First-principles data

YZrO3 (C2) | r2SCAN meta-GGA | Y a-axis RMS displacement at 298 K 0.061 Å | r.m.s. amplitude of vibration of yttrium parallel to the b axis at 298 K 0.063 Å | rms displacement of Y along c at 298 K 0.061 Å | Zr a-axis RMS displacement at 298 K 0.060 Å | r.m.s. amplitude of vibration of zirconium parallel to the b axis at 298 K 0.061 Å | rms displacement of Zr along c at 298 K 0.070 Å
GaZrHf (Fmmm, #69) | r2SCAN meta-GGA | Ga a-axis RMS displacement at 298 K 0.072 Å | r.m.s. amplitude of vibration of gallium parallel to the b axis at 298 K 0.074 Å | rms displacement of Ga along c at 298 K 0.076 Å
PbFeO₄B (Pnma, #62) | r2SCAN+U | Pb a-axis RMS displacement at 298 K 0.100 Å | r.m.s. amplitude of vibration of lead parallel to the b axis at 298 K 0.099 Å | rms displacement of Pb along c at 298 K 0.082 Å | Fe a-axis RMS displacement at 298 K 0.095 Å | r.m.s. amplitude of vibration of iron parallel to the b axis at 298 K 0.065 Å | rms displacement of Fe along c at 298 K 0.081 Å
Bi₂TlCl₇ (P1̄, #2) | r2SCAN+rVV10 | Tl a-axis RMS displacement at 298 K 0.255 Å | r.m.s. amplitude of vibration of thallium parallel to the b axis at 298 K 0.217 Å | rms displacement of Tl along c at 298 K 0.225 Å | Bi a-axis RMS displacement at 298 K 0.147 Å | r.m.s. amplitude of vibration of bismuth parallel to the b axis at 298 K 0.144 Å | rms displacement of Bi along c at 298 K 0.135 Å
Mn₂SiP₄O₁₄ (C2/c, #15) | r2SCAN+U | Mn a-axis RMS displacement at 298 K 0.087 Å | r.m.s. amplitude of vibration of manganese parallel to the b axis at 298 K 0.090 Å | rms displacement of Mn along c at 298 K 0.094 Å | Si a-axis RMS displacement at 298 K 0.065 Å | r.m.s. amplitude of vibration of silicon parallel to the b axis at 298 K 0.079 Å | rms displacement of Si along c at 298 K 0.067 Å
SbBrO₂F₆ (P2/c, #13) | r2SCAN+rVV10 | O a-axis RMS displacement at 298 K 0.202 Å | r.m.s. amplitude of vibration of oxygen parallel to the b axis at 298 K 0.173 Å | rms displacement of O along c at 298 K 0.190 Å | F a-axis RMS displacement at 298 K 0.170 Å | r.m.s. amplitude of vibration of fluorine parallel to the b axis at 298 K 0.176 Å | rms displacement of F along c at 298 K 0.179 Å
TiSr₂BaO₅ (Immm, #71) | r2SCAN meta-GGA | Ti a-axis RMS displacement at 298 K 0.060 Å | r.m.s. amplitude of vibration of titanium parallel to the b axis at 298 K 0.078 Å | rms displacement of Ti along c at 298 K 0.067 Å | O a-axis RMS displacement at 298 K 0.092 Å | r.m.s. amplitude of vibration of oxygen parallel to the b axis at 298 K 0.090 Å | rms displacement of O along c at 298 K 0.084 Å
Cr₂AlScO₆ (R3, #146) | r2SCAN+U | rms displacement of O along c at 298 K 0.066 Å | rms thermal displacement of O atoms normal to the c axis at 298 K 0.062 Å